Q: What does harmonic transition-state theory on RPBE//rev-vdW-DF2 give for the reaction cyclo[CH(O)CHCHCHCH]* → cyclo[CCHCH(O)CHCH]* + H* on Mo(321)?
A: The log10(k$_1$/s⁻¹), forward step, T = 200 °C is 3.8, the log10(k$_1$/s⁻¹), forward step, T = 300 °C is 5.5, the log10(k$_1$/s⁻¹), forward step, T = 400 °C is 6.6 and the log10 k$_b$ (s⁻¹ per site, unit coverages) at 300 °C is 5.9.

Q: What does harmonic transition-state theory on optB88-vdW//rev-vdW-DF2 give for RuH(PF$_2$)(PF$_3$)* → RuH(PF$_2$)* + PF$_3$* on Ru(0001) (remark: the same calculation in rev-vdW-DF2 missed its lab check on barriers; an earlier saddle may be higher)?
A: The log10(k$_1$/s⁻¹), forward step, T = 200 °C is 8.3, the log10(k$_1$/s⁻¹), forward step, T = 300 °C is 9.1, the log10(k$_1$/s⁻¹), forward step, T = 400 °C is 9.7 and the log10 k$_b$ (s⁻¹ per site, unit coverages) at 300 °C is 7.4.

Q: What does harmonic transition-state theory on RPBE//rev-vdW-DF2 give for SiCl$_3$N(CH$_3$)$_2$ dissociation into N(CH$_3$)$_2$ and SiCl$_3$ on the Ni-terminated (100) surface of δ-Ni$_2$Si (lattice axes b < a < c) (remark: DFT didn't follow the whole path)?
A: The log10(k$_1$/s⁻¹), forward step, T = 200 °C is 1.9, the log10(k$_1$/s⁻¹), forward step, T = 300 °C is 3.8, the log10(k$_1$/s⁻¹), forward step, T = 400 °C is 5.1, the log10 k$_b$ (s⁻¹ per site, unit coverages) at 300 °C is -0.7 and the log10 of the reactive sticking probability at 300 °C is -16.0.

Q: What does harmonic transition-state theory on rev-vdW-DF2 give for the reaction Sc(CH3CH(CH2)CH3)Cp2* + H* → ScCp2* + CH3CH(CH3)CH3* on Al/Sc-terminated Al3Sc(111) (remark: this method missed its lab check on barriers; a pose with a barely broken bond is lower)?
A: The log10 of the site-normalized forward rate constant in s⁻¹ at unit coverages, 200 °C is 3.2, the log10 of the site-normalized forward rate constant in s⁻¹ at unit coverages, 300 °C is 5.0 and the log10 of the site-normalized forward rate constant in s⁻¹ at unit coverages, 400 °C is 6.3.

Q: What does harmonic transition-state theory on rev-vdW-DF2 give for AlH(CH$_3$)$_2$* + TiF$_4$* -> AlH(CH$_3$)$_2$F* + TiF$_3$* on γ-TiAl(110) with Al termination (remark: this method missed its lab check on barriers)?
A: The log10 of the site-normalized forward rate constant in s⁻¹ at unit coverages, 200 °C is 5.2, the log10 of the site-normalized forward rate constant in s⁻¹ at unit coverages, 300 °C is 6.7, the log10 of the site-normalized forward rate constant in s⁻¹ at unit coverages, 400 °C is 7.7 and the log10 k$_b$ (s⁻¹ per site, unit coverages) at 300 °C is 10.7.

Task: estimate the harmonic transition-state theory on r2SCAN+rVV10//rev-vdW-DF2 result for the reaction cyclo[C(CH2CH3)(O)CHCHCHCH]* → (EtCp)* + O* on Co(0001) (remark: the same calculation in rev-vdW-DF2 missed its lab check on barriers).
Answer: log10(k$_1$/s⁻¹), forward step, T = 200 °C 4.8, log10(k$_1$/s⁻¹), forward step, T = 300 °C 6.3, log10(k$_1$/s⁻¹), forward step, T = 400 °C 7.4 and log10 k$_b$ (s⁻¹ per site, unit coverages) at 300 °C -0.2

Q: What does harmonic transition-state theory on optB88-vdW//rev-vdW-DF2 give for the reaction cod* → cyclo[CH2CH2CHCHCH2CHCHCH]* + H* on Rh(211) (cod: 1,5-cyclooctadiene) (remark: the same calculation in rev-vdW-DF2 missed its lab check on barriers)?
A: The log10(k$_1$/s⁻¹), forward step, T = 200 °C is 9.2, the log10(k$_1$/s⁻¹), forward step, T = 300 °C is 9.8, the log10(k$_1$/s⁻¹), forward step, T = 400 °C is 10.2, the log10 k$_b$ (s⁻¹ per site, unit coverages) at 300 °C is 5.8 and the log10 of the reactive sticking probability at 300 °C is 0.0.

Task: estimate the harmonic transition-state theory on rev-vdW-DF2 result for the reaction Ir(EtCp)(chd)* → Ir(chd)* + (EtCp)* on Ir(211) (chd: 1,3-cyclohexadiene) (remark: this method missed its lab check on barriers).
Answer: log10(k$_1$/s⁻¹), forward step, T = 200 °C 11.9, log10(k$_1$/s⁻¹), forward step, T = 300 °C 12.1, log10(k$_1$/s⁻¹), forward step, T = 400 °C 12.3, log10 k$_b$ (s⁻¹ per site, unit coverages) at 300 °C -0.1 and log10 of the reactive sticking probability at 300 °C 0.0

Task: estimate the harmonic transition-state theory on r2SCAN+rVV10//rev-vdW-DF2 result for the reaction AlH2* → AlH* + H* on Pt(111) (remark: the same calculation in rev-vdW-DF2 missed its lab check on barriers; a bond is so stretched that an adsorbate may be little more than its pieces).
Answer: log10(k$_1$/s⁻¹), forward step, T = 200 °C 12.4, log10(k$_1$/s⁻¹), forward step, T = 300 °C 12.5 and log10(k$_1$/s⁻¹), forward step, T = 400 °C 12.6

Task: estimate the harmonic transition-state theory on optB88-vdW//rev-vdW-DF2 result for the NH$_2$* + O* → NH* + OH* step on the (100) surface of CoSi with mixed Co/Si termination (remark: the same calculation in rev-vdW-DF2 missed its lab check on barriers).
Answer: log10 of the site-normalized forward rate constant in s⁻¹ at unit coverages, 200 °C 1.8, log10 of the site-normalized forward rate constant in s⁻¹ at unit coverages, 300 °C 3.8, log10 of the site-normalized forward rate constant in s⁻¹ at unit coverages, 400 °C 5.2 and log10 k$_b$ (s⁻¹ per site, unit coverages) at 300 °C 7.2

Q: What does harmonic transition-state theory on optB88-vdW//rev-vdW-DF2 give for RhCl3(ad) + H(ad) → RhCl2(ad) + HCl(ad) on RhSi(011) (MnP prototype, Si termination, b < a < c) (remark: the same calculation in rev-vdW-DF2 missed its lab check on barriers; the saddle is only one stage's, and another may be higher; DFT didn't follow the whole path)?
A: The log10 of the site-normalized forward rate constant in s⁻¹ at unit coverages, 200 °C is 4.4, the log10 of the site-normalized forward rate constant in s⁻¹ at unit coverages, 300 °C is 6.0, the log10 of the site-normalized forward rate constant in s⁻¹ at unit coverages, 400 °C is 7.1 and the log10 k$_b$ (s⁻¹ per site, unit coverages) at 300 °C is 9.4.

Q: What does harmonic transition-state theory on rev-vdW-DF2 give for the reaction CHOH* → COH* + H* on W(110) (remark: this method missed its lab check on barriers)?
A: The log10(k$_1$/s⁻¹), forward step, T = 200 °C is 11.6, the log10(k$_1$/s⁻¹), forward step, T = 300 °C is 11.9, the log10(k$_1$/s⁻¹), forward step, T = 400 °C is 12.1 and the log10 k$_b$ (s⁻¹ per site, unit coverages) at 300 °C is 3.3.

Task: estimate the harmonic transition-state theory on rev-vdW-DF2 result for the reaction SiH3CH3* → SiH2CH3* + H* on Cu(111) (remark: this method missed its lab check on barriers).
Answer: log10(k$_1$/s⁻¹), forward step, T = 200 °C 12.6, log10(k$_1$/s⁻¹), forward step, T = 300 °C 12.7, log10(k$_1$/s⁻¹), forward step, T = 400 °C 12.7, log10 k$_b$ (s⁻¹ per site, unit coverages) at 300 °C 9.3 and log10 of the reactive sticking probability at 300 °C -0.2

Task: estimate the harmonic transition-state theory on optB88-vdW//rev-vdW-DF2 result for O atom transfer from adsorbed WOCl$_2$ to the Si-terminated (112) surface of tetragonal WSi$_2$, leaving WCl$_2$* (remark: the same calculation in rev-vdW-DF2 missed its lab check on barriers).
Answer: log10(k$_1$/s⁻¹), forward step, T = 200 °C 6.4, log10(k$_1$/s⁻¹), forward step, T = 300 °C 7.5 and log10(k$_1$/s⁻¹), forward step, T = 400 °C 8.3

Q: What does harmonic transition-state theory on r2SCAN+rVV10//rev-vdW-DF2 give for the surface reaction Al(CH$_3$)F_ads → AlF_ads + CH$_3$_ads on RuAl(100), Al termination (remark: the same calculation in rev-vdW-DF2 missed its lab check on barriers)?
A: The log10(k$_1$/s⁻¹), forward step, T = 200 °C is 2.2, the log10(k$_1$/s⁻¹), forward step, T = 300 °C is 4.0, the log10(k$_1$/s⁻¹), forward step, T = 400 °C is 5.3 and the log10 k$_b$ (s⁻¹ per site, unit coverages) at 300 °C is 10.1.

Q: What does harmonic transition-state theory on r2SCAN+rVV10//rev-vdW-DF2 give for the reaction CHCHCHCHCH* → CHCHCHCCH* + H* on Si-terminated TaSi2(10-12) (remark: the same calculation in rev-vdW-DF2 missed its lab check on barriers; the surface itself rearranges)?
A: The log10(k$_1$/s⁻¹), forward step, T = 200 °C is 5.9, the log10(k$_1$/s⁻¹), forward step, T = 300 °C is 7.2, the log10(k$_1$/s⁻¹), forward step, T = 400 °C is 8.1 and the log10 k$_b$ (s⁻¹ per site, unit coverages) at 300 °C is 5.0.

Q: What does harmonic transition-state theory on r2SCAN+rVV10//rev-vdW-DF2 give for the reaction cyclo[C(CH2CH3)(SiI3)CHCHCHCH]* → (EtCp)* + SiI3* on Ru/Si-terminated CsCl-type RuSi(110) (remark: the same calculation in rev-vdW-DF2 missed its lab check on barriers; a lower path, on which other bonds change too, may exist; only an estimate, as no saddle converged)?
A: The log10(k$_1$/s⁻¹), forward step, T = 200 °C is 5.1, the log10(k$_1$/s⁻¹), forward step, T = 300 °C is 6.4, the log10(k$_1$/s⁻¹), forward step, T = 400 °C is 7.2, the log10 k$_b$ (s⁻¹ per site, unit coverages) at 300 °C is -10.3 and the log10 of the reactive sticking probability at 300 °C is 0.0.

Task: estimate the harmonic transition-state theory on optB88-vdW//rev-vdW-DF2 result for the reaction SiH* → H* + Si* on Si-terminated HfSi(210) (axes b < c < a) (remark: the same calculation in rev-vdW-DF2 missed its lab check on barriers).
Answer: log10(k$_1$/s⁻¹), forward step, T = 200 °C 9.7, log10(k$_1$/s⁻¹), forward step, T = 300 °C 10.3, log10(k$_1$/s⁻¹), forward step, T = 400 °C 10.8 and log10 k$_b$ (s⁻¹ per site, unit coverages) at 300 °C 9.8

Q: What does harmonic transition-state theory on RPBE//rev-vdW-DF2 give for the reaction AlCl4* → AlCl3* + Cl* on Al-terminated θ-CuAl2(001)?
A: The log10(k$_1$/s⁻¹), forward step, T = 200 °C is 11.0, the log10(k$_1$/s⁻¹), forward step, T = 300 °C is 11.3, the log10(k$_1$/s⁻¹), forward step, T = 400 °C is 11.5 and the log10 k$_b$ (s⁻¹ per site, unit coverages) at 300 °C is 8.6.

Task: estimate the harmonic transition-state theory on RPBE//rev-vdW-DF2 result for CH$_3$C(O)$_2$CHC(CH$_3$)O* → acac* + O* on the Ni(111) surface (acac: acetylacetonate).
Answer: log10(k$_1$/s⁻¹), forward step, T = 200 °C 12.0, log10(k$_1$/s⁻¹), forward step, T = 300 °C 12.2, log10(k$_1$/s⁻¹), forward step, T = 400 °C 12.4 and log10 k$_b$ (s⁻¹ per site, unit coverages) at 300 °C 3.5

Task: estimate the harmonic transition-state theory on optB88-vdW//rev-vdW-DF2 result for the reaction Pt(PF$_3$)$_3$* → Pt(PF$_3$)$_2$* + PF$_3$* on Si-terminated PtSi(011) (axes b < a < c) (remark: the same calculation in rev-vdW-DF2 missed its lab check on barriers).
Answer: log10(k$_1$/s⁻¹), forward step, T = 200 °C 9.9, log10(k$_1$/s⁻¹), forward step, T = 300 °C 10.5, log10(k$_1$/s⁻¹), forward step, T = 400 °C 11.0 and log10 k$_b$ (s⁻¹ per site, unit coverages) at 300 °C 8.7

Task: estimate the harmonic transition-state theory on rev-vdW-DF2 result for the reaction TiCpCl3* + H* → TiCl3* + CpH* on Si-terminated C54-TiSi2(111) (remark: this method missed its lab check on barriers; the path may rise further; only an estimate, as no saddle converged).
Answer: log10 of the site-normalized forward rate constant in s⁻¹ at unit coverages, 200 °C -7.7, log10 of the site-normalized forward rate constant in s⁻¹ at unit coverages, 300 °C -4.2, log10 of the site-normalized forward rate constant in s⁻¹ at unit coverages, 400 °C -1.7 and log10 k$_b$ (s⁻¹ per site, unit coverages) at 300 °C -0.4

Q: What does harmonic transition-state theory on rev-vdW-DF2 give for the reaction Al(CH$_3$)$_2$Cl$_2$* + Ir(CO)$_3$* → Ir(CH$_3$)(CO)$_3$* + Al(CH$_3$)Cl$_2$* on the Al/Ir-terminated IrAl(110) surface (remark: this method missed its lab check on barriers; further bonds break past the saddle)?
A: The log10 of the site-normalized forward rate constant in s⁻¹ at unit coverages, 200 °C is -0.2, the log10 of the site-normalized forward rate constant in s⁻¹ at unit coverages, 300 °C is 2.2, the log10 of the site-normalized forward rate constant in s⁻¹ at unit coverages, 400 °C is 4.0 and the log10 k$_b$ (s⁻¹ per site, unit coverages) at 300 °C is -4.0.

Task: estimate the harmonic transition-state theory on optB88-vdW//rev-vdW-DF2 result for the reaction Ni(CO)4* → Ni(CO)3* + CO* on Ni/Si-terminated NiSi(111) precovered with 2.6 H per nm² (slab cell with a surface area of 1.16 nm²) (remark: the same calculation in rev-vdW-DF2 missed its lab check on clean surfaces' barriers; an adsorbed state may be short-lived; only an estimate, as no saddle converged; may be too fast, as any rise to the separated fragments isn't counted).
Answer: log10(k$_1$/s⁻¹), forward step, T = 200 °C 12.0, log10(k$_1$/s⁻¹), forward step, T = 300 °C 12.1 and log10(k$_1$/s⁻¹), forward step, T = 400 °C 12.1

Q: What does harmonic transition-state theory on rev-vdW-DF2 give for the decomposition of chemisorbed or physisorbed CHC to surface-bound C2 and H on N/Ti-terminated TiN(100) (remark: this method missed its lab check on barriers)?
A: The log10(k$_1$/s⁻¹), forward step, T = 200 °C is -8.5, the log10(k$_1$/s⁻¹), forward step, T = 300 °C is -4.9, the log10(k$_1$/s⁻¹), forward step, T = 400 °C is -2.3 and the log10 k$_b$ (s⁻¹ per site, unit coverages) at 300 °C is 9.0.

Q: What does harmonic transition-state theory on rev-vdW-DF2 give for the reaction iPr-amd* → CH3CH(CH2)NC(CH3)NCH(CH3)CH3* + H* on Al/Co-terminated CoAl(110) (iPr-amd: N,N'-diisopropylacetamidinate) (remark: this method missed its lab check on barriers; the program warned about an electronic state)?
A: The log10(k$_1$/s⁻¹), forward step, T = 200 °C is 10.4, the log10(k$_1$/s⁻¹), forward step, T = 300 °C is 10.9, the log10(k$_1$/s⁻¹), forward step, T = 400 °C is 11.3 and the log10 k$_b$ (s⁻¹ per site, unit coverages) at 300 °C is 3.4.

Task: estimate the harmonic transition-state theory on rev-vdW-DF2 result for the reaction C2H6* → 2 CH3* on Si-terminated hexagonal MoSi2(10-11) (remark: this method missed its lab check on barriers; only an estimate, as no saddle converged).
Answer: log10(k$_1$/s⁻¹), forward step, T = 200 °C -12.0, log10(k$_1$/s⁻¹), forward step, T = 300 °C -7.7, log10(k$_1$/s⁻¹), forward step, T = 400 °C -4.7, log10 k$_b$ (s⁻¹ per site, unit coverages) at 300 °C -11.3 and log10 of the reactive sticking probability at 300 °C -19.6

Task: estimate the harmonic transition-state theory on optB88-vdW//rev-vdW-DF2 result for the reaction NbH3Cp2* → NbH2Cp2* + H* on Si-terminated NbSi2(10-12) precovered with 4.9 I per nm² (slab cell with a surface area of 2.05 nm²) (remark: the same calculation in rev-vdW-DF2 missed its lab check on clean surfaces' barriers; the surface itself rearranges; the barrier may be far too high, as the path may not begin at the reactant's lowest pose; the layer rearranges into a higher form than its reference, and a lower one may exist; may be too fast, as any rise to the separated fragments isn't counted).
Answer: log10(k$_1$/s⁻¹), forward step, T = 200 °C -8.2, log10(k$_1$/s⁻¹), forward step, T = 300 °C -4.8 and log10(k$_1$/s⁻¹), forward step, T = 400 °C -2.4

Task: estimate the harmonic transition-state theory on RPBE//rev-vdW-DF2 result for Co(CO)_ads → Co_ads + CO_ads on Co/Si-terminated CoSi$_2$(110).
Answer: log10(k$_1$/s⁻¹), forward step, T = 200 °C 6.2, log10(k$_1$/s⁻¹), forward step, T = 300 °C 7.3, log10(k$_1$/s⁻¹), forward step, T = 400 °C 8.1 and log10 k$_b$ (s⁻¹ per site, unit coverages) at 300 °C 5.5

Q: What does harmonic transition-state theory on optB88-vdW//rev-vdW-DF2 give for the reaction Mo(N(CH3)2)(NH3)* → Mo(HN(CH3)2)(NH2)* on Mo/N-terminated β-Mo2N(001) (remark: the same calculation in rev-vdW-DF2 missed its lab check on barriers)?
A: The log10(k$_1$/s⁻¹), forward step, T = 200 °C is -0.5, the log10(k$_1$/s⁻¹), forward step, T = 300 °C is 2.1, the log10(k$_1$/s⁻¹), forward step, T = 400 °C is 3.9 and the decadic logarithm of the backward rate coefficient in s⁻¹ at 300 °C is 1.2.

Task: estimate the harmonic transition-state theory on optB88-vdW//rev-vdW-DF2 result for the reaction Ta(N(CH3)2)3(NH2)* + H* → Ta(N(CH3)2)2(NH2)* + HN(CH3)2* on N-terminated ε-TaN(10-11) (remark: the same calculation in rev-vdW-DF2 missed its lab check on barriers).
Answer: log10 of the site-normalized forward rate constant in s⁻¹ at unit coverages, 200 °C -9.3, log10 of the site-normalized forward rate constant in s⁻¹ at unit coverages, 300 °C -5.3, log10 of the site-normalized forward rate constant in s⁻¹ at unit coverages, 400 °C -2.5 and log10 k$_b$ (s⁻¹ per site, unit coverages) at 300 °C -4.0